## KRh2P2 in I4/mmm, (100) surface, 5.8 Å film
GGA-PBEsol results
work function: 4.16 eV

## Br3K2Tl(010) surface in Immm, thickness t = 13.1 Å
HSE results
mean distance to the nearest neighbour: 3.270 Å
distance between the film's outermost nuclei: 10.06 Å
shortest distance between two atoms: 3.196 Å

## Ni4O8Zn in R-3m, neutral Zn antisite on the Ni site (Zn_Ni) (site 2 of 2), 26 atoms per supercell
HSE results
remark: not the ground state
net spin moment of the cell: 3.877 μB
largest spin moment on one atom: 1.710 μB

## CS3Te3Y8 in R-3m, neutral Te vacancy defect (Vac_Te), 30 atoms per supercell
r²SCAN results
mean outward shift of the defect site's first shell of neighbours: -0.103 Å
largest shift of a host atom: 0.120 Å

## AuBa2P, (110) film, ~8 Å thick, indexed on the ordered crystal's axes, outermost P replaced by Sb
HISS results
calculated smallest direct gap: 0.509 eV

## CSiZr2 in Pmn21
r²SCAN results
remark: doubtful: it includes the strain energy of another functional's geometry
formation energy: -0.53 eV/atom

## Nb5Se4 in I4/m
MS-B86bl results
density of states within about 0.4 eV of the Fermi level: 0.527 states/eV per atom

## Pt5GaAs in P4/mmm, Ge substituting for As, 1 in 4
LDA (VWN) results
density of states within about 0.4 eV of the Fermi level: 0.291 states/eV per atom

## FeZn6 in Fm-3m, Co at the Fe position (Co_Fe), 1 of 4 replaced
GGA-PBEsol results
substitution energy: -0.01 eV

## La5NS4(11-20) surface in R-3m, thickness t = 7.9 Å
r²SCAN results
surface energy: 1.07 J/m2

## Co2CrZn2 in I4/mmm, neutral Co antisite on the Cr site (Co_Cr), vs. pure elements, 25 atoms/cell
DFT-LDA results
remark: doubtful: it includes the strain energy of another functional's geometry
formation energy: 0.20 eV

## n = 2 Ruddlesden–Popper O7Sr3Ti2, Mo at the Sr position (Mo_Sr) (12-fold site), 16.7% Mo doping
PBEsol+DMFT results
largest lasting moment of a d shell in the paramagnet: 1.947 μB
largest instantaneous moment of a d shell: 2.260 μB